Computed values

formula & symmetry & method & result \\
\hline
Y6Nb3C8 & P-31m & DFT (r2SCAN) & maximum magnetic moment on an individual atom 0.03 μB; saturation magnetic polarisation J_s 0.04 T; magnitude of the spin polarization at the Fermi level 16 % \\
CuTa12Mo11O48 & P1 & r²SCAN+U & net magnetization 0.0 Bohr magnetons per atom \\